With PBEsol on r²SCAN geometries, we obtain for an extra Mo atom in amorphous Sc2O3 (Fermi level at mid-gap) (remark: not checked against measurements; a learned potential made the glass) a most stable charge state of 4 e.
Calculations on N_i at the Si core of the vacancy-type Frank partial in SiC (carborundum) [P63mc] (4H polytype, b = 1/4[0001], line direction ⟨11-20⟩, fault plane (0001), lowest-energy core found, one defect every 12.3 Å along the line) with HSE06 on r²SCAN geometries (remark: not checked against measurements) yield a thermodynamically stable defect charge state at the core, midgap Fermi level of 0.00 e, a thermodynamically stable defect charge state in bulk, midgap Fermi level of 0.00 e, an ε(+1/0) − E_VBM,bulk at the core of 1.41 eV, an ε(0/-1) − E_VBM,bulk at the core of 1.99 eV, a +3/+1 charge-state transition energy in the bulk crystal, away from the dislocation, referenced to the bulk valence band edge of 0.67 eV and a +1/0 charge-state transition energy in the bulk crystal, away from the dislocation, referenced to the bulk valence band edge of 0.92 eV.